DFT results

Cs2TeO4 (cesium tellurate) (space group Pnma, #62) was studied in PBE0, where its calculated band-gap energy equals 5.66 eV.
PdCs8I6 (space group Pm-3m, #221) was studied in DFT-HSE06, where its calculated band-gap energy equals 1.35 eV.
Within HSEsol, Al7BeAg7CaTe16 (space group P2, #3) is found to have a calculated band-gap energy of 1.76 eV.
As measured, GaSb0.75As0.25 (alloy, F-43m) has a band gap of 0.68 eV (polycrystal, 300 K, optical). ordered GaSb0.75As0.25 (space group I-42m, #121) was studied in DFT-HSE06, where its calculated band-gap energy equals 0.86 eV.